Computed values

B2GP-PLYP-D3(BJ)//ωB97X-D3(BJ) gives dissociative electron capture by SiF2(NiPr2) in the gas phase giving SiF2 + NiPr2⁻ (remark: not checked against measurements) a thermochemical threshold energy at 0 K of 1.32 eV.
r2SCAN-D4//ωB97X-D3(BJ) gives the gas-phase dissociative ionization e⁻ + W(NtBu)2(NMe2)2 → W(NtBu)2(NMe2) + NMe2⁺ + 2 e⁻ (remark: not checked against measurements; a ground state's spin is unsure; the ion is taken intact, though it has a lower isomer) a thermochemical threshold energy at 0 K of 12.14 eV.
B2GP-PLYP-D3(BJ)//ωB97X-D3(BJ) predicts that the dissociative (e,2e) ionization of gas-phase Si(SiCl3)Cl to SiCl3⁺ and neutral SiCl (remark: not checked against measurements) has a thermochemical threshold energy at 0 K of 10.37 eV.
r2SCAN-D4//ωB97X-D3(BJ) predicts that the gas-phase ion-pair formation e⁻ + GaCpCl2 → GaCpCl⁺ + Cl⁻ + e⁻ (remark: not checked against measurements) has a thermochemical threshold energy at 0 K of 7.19 eV.
B2GP-PLYP-D3(BJ)//ωB97X-D3(BJ) predicts that the gas-phase dissociative ionization e⁻ + GeMe(SiH3) → GeMe⁺ + SiH3 + 2 e⁻ (remark: not checked against measurements) has a thermochemical threshold energy at 0 K of 9.35 eV.
CCSD(T)//ωB97X-D3(BJ) predicts that the gas-phase dissociative electron attachment e⁻ + Si(O)MeF → SiOF + CH3⁻ (remark: not checked against measurements) has a thermochemical threshold energy at 0 K of 3.72 eV.
CCSD(T)//ωB97X-D3(BJ) gives the gas-phase dissociative ionization e⁻ + InH2(NHMe) → InH2⁺ + NHMe + 2 e⁻ (remark: not checked against measurements) a thermochemical threshold energy at 0 K of 9.71 eV.
r2SCAN-D4//ωB97X-D3(BJ) predicts that dissociative electron capture by NiF(OH) in the gas phase giving NiF + OH⁻ (remark: not checked against measurements; an electronic state is unsure) has a thermochemical threshold energy at 0 K of 2.74 eV.
B2GP-PLYP-D3(BJ)//ωB97X-D3(BJ) gives the dissociative (e,2e) ionization of gas-phase In(NCO)2 to NCO⁺ and neutral In(NCO) (remark: not checked against measurements) a thermochemical threshold energy at 0 K of 13.46 eV.
r2SCAN-D4//ωB97X-D3(BJ) gives Br atom elimination from CCl2Br upon gas-phase electron capture to leave the CCl2⁻ anion (remark: not checked against measurements) a thermochemical threshold energy at 0 K of 0.67 eV.
ωB97M-V//ωB97X-D3(BJ) gives the gas-phase ion-pair formation e⁻ + TeH(SMe) → Te(SMe)⁺ + H⁻ + e⁻ (remark: not checked against measurements; a ground state's spin is unsure) a thermochemical threshold energy at 0 K of 9.98 eV.
r2SCAN-D4//ωB97X-D3(BJ) predicts that the gas-phase dissociative electron attachment e⁻ + Al(hfac) → Al + hfac⁻ (hfac: hexafluoroacetylacetonato) (remark: not checked against measurements) has a thermochemical threshold energy at 0 K of 1.17 eV.
PBE0-D3(BJ)//ωB97X-D3(BJ) predicts that the gas-phase dissociative ionization e⁻ + IrF(NH2) → IrF + NH2⁺ + 2 e⁻ (remark: not checked against measurements; includes a large, rough spin-orbit shift; a ground state's spin is unsure) has a thermochemical threshold energy at 0 K of 14.83 eV.
B2GP-PLYP-D3(BJ)//ωB97X-D3(BJ) gives the gas-phase electron-impact dissociative ionization WCl3(OH) + e⁻ → Cl⁺ + WCl2(OH) + 2e⁻ (remark: not checked against measurements) a thermochemical threshold energy at 0 K of 16.71 eV.
PBE0-D3(BJ)//ωB97X-D3(BJ) predicts that the CI⁺ + I + 2e⁻ channel in electron ionization of gaseous CI2 has a thermochemical threshold energy at 0 K of 10.88 eV.
CCSD(T)//ωB97X-D3(BJ) predicts that the RhF2⁺ + F + 2e⁻ channel in electron ionization of gaseous RhF3 (remark: not checked against measurements) has a thermochemical threshold energy at 0 K of 13.34 eV.
r2SCAN-D4//ωB97X-D3(BJ) gives the dipolar dissociation (DD) channel e⁻ + IrF2(NH2) → F⁻ + [IrF(NH2)]⁺ + e⁻ (gas phase) (remark: not checked against measurements) a thermochemical threshold energy at 0 K of 9.69 eV.
ωB97M-V//ωB97X-D3(BJ) gives the gas-phase dissociative electron attachment e⁻ + AlH2Et → AlHEt + H⁻ (remark: not checked against measurements) a thermochemical threshold energy at 0 K of 2.89 eV.
CCSD(T)//ωB97X-D3(BJ) predicts that the SiH⁺ + SiH3 + 2e⁻ channel in electron ionization of gas-phase SiH3SiH (remark: not checked against measurements) has a thermochemical threshold energy at 0 K of 10.53 eV.
ωB97M-V//ωB97X-D3(BJ) gives the gas-phase ion-pair formation e⁻ + ZrCl(OMe) → ZrCl⁺ + OCH3⁻ + e⁻ (remark: not checked against measurements; a ground state's spin is unsure) a thermochemical threshold energy at 0 K of 10.23 eV.
CCSD(T)//ωB97X-D3(BJ) predicts that the gas-phase dissociative electron attachment e⁻ + OsMe → Os + CH3⁻ (remark: not checked against measurements) has a thermochemical threshold energy at 0 K of 2.31 eV.
B2GP-PLYP-D3(BJ)//ωB97X-D3(BJ) predicts that the gas-phase dissociative ionization e⁻ + Ti(SiH3)(OMe)3 → Ti(OMe)3⁺ + SiH3 + 2 e⁻ (remark: not checked against measurements) has a thermochemical threshold energy at 0 K of 8.61 eV.
CCSD(T)//ωB97X-D3(BJ) gives the gas-phase dissociative electron attachment e⁻ + Si(vinyl)Cl → SiCl⁻ + C2H3 (remark: not checked against measurements) a thermochemical threshold energy at 0 K of 2.36 eV.
CCSD(T)//ωB97X-D3(BJ) gives loss of neutral Al(O2CH) on electron ionization of gaseous Al(O2CH)2 to leave a rearranged O2CH⁺ cation and 2 free electrons (remark: not checked against measurements) a thermochemical threshold energy at 0 K of 11.40 eV.
ωB97M-V//ωB97X-D3(BJ) predicts that the AlBr2⁺ + I + 2e⁻ channel in electron ionization of gaseous AlBr2I (remark: not checked against measurements) has a thermochemical threshold energy at 0 K of 10.85 eV.
ωB97M-V//ωB97X-D3(BJ) gives the gas-phase dissociative ionization e⁻ + GaHI → GaH⁺ + I + 2 e⁻ (remark: not checked against measurements) a thermochemical threshold energy at 0 K of 10.02 eV.
ωB97M-V//ωB97X-D3(BJ) gives the gas-phase ion-pair formation e⁻ + BH2(vinyl) → BH(vinyl)⁺ + H⁻ + e⁻ (remark: not checked against measurements) a thermochemical threshold energy at 0 K of 10.50 eV.
CCSD(T)//ωB97X-D3(BJ) gives the gas-phase dissociative ionization e⁻ + AsH(NHMe)2 → AsH(NHMe)⁺ + NHMe + 2 e⁻ (remark: not checked against measurements) a thermochemical threshold energy at 0 K of 9.59 eV.
B2GP-PLYP-D3(BJ)//ωB97X-D3(BJ) gives the TaCl5⁺ + AsH3 + 2e⁻ channel in electron ionization of gas-phase TaCl5(AsH3) (remark: not checked against measurements) a thermochemical threshold energy at 0 K of 10.91 eV.
r2SCAN-D4//ωB97X-D3(BJ) predicts that the dipolar dissociation (DD) channel e⁻ + MoCl4Br → Cl⁻ + [MoCl3Br]⁺ + e⁻ (gas phase) (remark: not checked against measurements) has a thermochemical threshold energy at 0 K of 7.00 eV.
CCSD(T)//ωB97X-D3(BJ) predicts that the gas-phase dissociative ionization e⁻ + BHMe → BH⁺ + CH3 + 2 e⁻ (remark: not checked against measurements) has a thermochemical threshold energy at 0 K of 13.21 eV.
r2SCAN-D4//ωB97X-D3(BJ) gives the gas-phase electron-impact dissociative ionization B2Br4 + e⁻ → Br⁺ + BBr2BBr + 2e⁻ (parent molecule: diboron tetrabromide) (remark: not checked against measurements) a thermochemical threshold energy at 0 K of 15.61 eV.